First-principles data

strontium gallium sulfide SrGa2S4 (space group No. 66), T = 600 K
functional: DFT-r2SCAN
κ_lat: 1.9 W/m-K
isotope-pure lattice thermal conductivity (LTC): 1.9 W/m-K
κph with boundary scattering for 100 nm grains: 1.5 W/m-K
phonon thermal diffusivity: 1.1 mm²/s
CV: 1.69 MJ/(m³ K)
heat-capacity-weighted mean anharmonic linewidth relative to frequency (%): 5.0

brannerite-type V2ZnO6, holes in the valence band
functional: HSE06+SOC
Seebeck coefficient (1e+18 cm⁻³ doping, 900 K): 763 μV K⁻¹
Seebeck coefficient (1e+19 cm⁻³ doping, 900 K): 565 μV K⁻¹
Seebeck coefficient (1e+20 cm⁻³ doping, 900 K): 367 μV K⁻¹
Seebeck coefficient (1e+21 cm⁻³ doping, 900 K): 178 μV K⁻¹

iridium palladium boride IrPdB (space group No. 43)
functional: DFT-r2SCAN
rms atomic displacement of iridium per Cartesian direction at 0 K: 0.027 Å
rms atomic displacement of palladium per Cartesian direction at 0 K: 0.037 Å
rms atomic displacement of boron per Cartesian direction at 0 K: 0.061 Å

AgBiSnS4 (space group Imma)
functional: r2SCAN+rVV10 and r2SCAN
mean energy of the longitudinal polar phonons: 29 meV

lanthanum copper tin sulfide LaCuSnS3 (space group No. 11)
functional: DFT-r2SCAN
remark: has imaginary modes; without LO-TO splitting
highest phonon wavenumber at q = 0 (without LO–TO splitting): 302 cm-1

MnInAlSe4 (space group I-4), at 300 K
functional: r2SCAN+rVV10
median mean free path Λ of thermal energy carriers: 86 nm
thermal-conductivity-weighted median phonon group velocity: 2.0 km/s
median τ of heat-carrying phonons: 38 ps

AuAg2PS4 (space group No. 42)
functional: r2SCAN+SOC
undoped a-axis Seebeck coefficient at 900 K: -677 μV K⁻¹
intrinsic Seebeck coefficient along the b axis at 900 K: -41 μV K⁻¹
undoped c-axis Seebeck coefficient at 900 K: -582 μV K⁻¹

Be2SnGeAs4 (space group I-4), electrons
functional: r2SCAN+SOC
remark: The undoped crystal's own electrons and holes change the coefficient by 10 μV/K or more up to 10¹⁸ per cm³ at 900 K, and the second set's often at heavier doping and lower temperature too. Those values hang on the gap, and on giving electrons and holes the same relaxation time. r2SCAN usually makes a gap too narrow. HSE06 gives these bands a gap of 1.19 eV
Seebeck coefficient (1e+18 cm⁻³ doping, 900 K): -501 μV K⁻¹
Seebeck coefficient (1e+19 cm⁻³ doping, 900 K): -444 μV K⁻¹
Seebeck coefficient (1e+20 cm⁻³ doping, 900 K): -258 μV K⁻¹
Seebeck coefficient (1e+21 cm⁻³ doping, 900 K): -124 μV K⁻¹